Computed values

When the band of the C-O stretch of CO bonded to Ru (the lower in wavenumber of 2 such; one mode per cell) at the reacting site after the step Ru(chd)(CO)3 → Ru(chd)(CO)2* + CO (chd = 1,3-cyclohexadiene) on α-cristobalite SiO2(101) with 4.9 single silanols per nm² (1.6 nm² cell) is calculated with rev-vdW-DF2 (remark: such values missed their lab check in r2SCAN+rVV10; the product may have lower forms), the harmonic wavenumber is 1874 cm-1.
We ran r2SCAN+rVV10 on the band of the Si-O stretch of OH bonded to Si (5 modes per cell) at the reacting site before the step O-H* + MoO2Cl2 → O-MoO2Cl* + HCl on OH-functionalized Si(111) surface with one group bonded to each top-layer Si (1.2 nm² surface cell) (remark: an idealized termination) and found that its harmonic wavenumber (intensity-weighted mean) is 834 cm-1 and its harmonic wavenumber with D in place of H is 834 cm-1.